r2SCAN+rVV10 predicts that BaSeS$_{2}$ in C2/c, monoclinic has an effective mass of electrons of 0.44 m0.

r2SCAN+rVV10 predicts that AgTlICl in P3m1, trigonal has an effective mass of electrons of 0.34 m0.

r2SCAN+U predicts that Mn$_{4}$MgO$_{4}$F$_{6}$ in P1, triclinic has an effective mass of electrons of 4.00 m0.

r2SCAN+U+rVV10 gives TlMnTiCl6 in Cc an effective mass of electrons of 11.00 m0.

r2SCAN+rVV10 gives GaInMgTe$_{4}$ in I-4, tetragonal an effective mass of electrons of 0.53 m0.

r2SCAN+rVV10 predicts that CaSHCl in C2/m, monoclinic has an effective mass of electrons of 0.96 m0.

r2SCAN+rVV10 predicts that TlRb$_{5}$Cl$_{6}$ in C2/m, monoclinic has an effective mass of electrons of 1.20 m0.

r2SCAN+rVV10 gives HfPuBr$_{6}$ in C2/m, monoclinic an effective mass of electrons of 0.73 m0.

r2SCAN+rVV10 predicts that C$_{5}$H$_{8}$NO$_{3}$PS in P2$_{1}$/c, monoclinic has an effective mass of electrons of 8.80 m0.

DFT-r2SCAN predicts that GaNb3(PO4)6 in R3 has an effective mass of electrons of 6.60 m0.

r2SCAN+U gives HfMnCa$_{2}$O$_{6}$ in P2$_{1}$/c, monoclinic an effective mass of electrons of 0.84 m0.

r2SCAN+U+rVV10 gives TiCaNaCl$_{6}$ in C2/c, monoclinic an effective mass of electrons of 12.00 m0.